First-principles data

DFT (r2SCAN) gives rhombohedral Sn3SbO4F3 in R3 a mass density of 5.049 g/cm3, a mean nearest-neighbor separation of 2.009 Å, a unit-cell edge length a of 13.18 Å, a length of lattice vector c of 3.928 Å and an average Sb-site bond length (4 nearest neighbors) of 1.923 Å. MACE-MPA-0 (machine-learned potential) gives tetragonal Ru3W in I4/mmm a mean atomic volume of 14.5 A^3/atom.